Calculated properties

CO$_{2}$ adsorbed on the Ru(0001) surface precovered with 9.8 × 10^14 O atoms/cm², 1.02 nm² surface supercell by rev-vdW-DF2 => net Bader charge on the adsorbate -0.01 e, work function change on adsorption -0.04 eV, highest harmonic wavenumber of the adsorbate 2338 cm-1
BN(CH$_{3}$)$_{2}$/Mo(321) adsorption system by rev-vdW-DF2 => net Bader charge on the adsorbate -0.63 e, work function change on adsorption (one adsorbate per 1.11 nm²) -0.53 eV, highest harmonic wavenumber of the adsorbate 3016 cm-1